Computed values

## 1T-TaSe2
r²SCAN+rVV10 results
remark: doubtful: it includes the strain energy of another functional's geometry
relative energy vs. the 2H polytype: 21.60 meV/atom

## WS2 (space group P-3m1)
LDA results
relative energy vs. the 2H polytype: 298.7 meV/atom
density of states within about 0.2 eV of the Fermi energy: 0.382 states/eV per atom
Hill-averaged shear modulus GH: 46.73 GPa
polycrystalline Young's modulus (Hill): 113.9 GPa
VRH Poisson's ratio: 0.219
experiment: WS2 (P63/mmc): Young's modulus = 302.4 GPa (monolayer)

## ReTe2 (space group P-3m1)
PBEsol results
remark: doubtful: it includes the strain energy of another functional's geometry
relative energy vs. the 2H polytype: 90.86 meV/atom

## 1T-TaS2 (space group P-3m1)
LDA (VWN) results
remark: doubtful: it includes the strain energy of another functional's geometry
relative energy vs. the 2H polytype: 21.89 meV/atom

## WTe2 (space group Pnma)
r2SCAN results
remark: doubtful: it includes the strain energy of another functional's geometry
relative energy vs. the 2H polytype: -33.64 meV/atom